PBEsol on HSE06 geometries gives an Al–W defect pair (Al$_{Zr}$–W$_{Hf}$) in hafnium zirconate (Pc, no. 7) (polar orthorhombic phase, Hf and Zr in alternate (001) planes, charge +2, spin 1/2, about C1 symmetry, nucleus: Zr with 7 O at 2.06 to 2.30 Å, 3.64 Å from the atom with the most spin) (remark: the isotropic part lacks core polarization) an anisotropic component (A∥ − A$_{iso}$)/2 of the ⁹¹Zr hyperfine tensor of -0.30 MHz.

DD-PBE0 on HSE06 geometries gives a Ge–O defect pair (Ge$_{Zr}$–O$_{i}$) in baddeleyite (zirconium(IV) oxide) (charge +1, spin 1/2, about C1 symmetry, nucleus: Zr with 8 O at 2.05 to 2.84 Å, 2.84 Å from the atom with the most spin) (remark: the isotropic part lacks core polarization) an anisotropic component (A∥ − A$_{iso}$)/2 of the ⁹¹Zr hyperfine tensor of 0.20 MHz.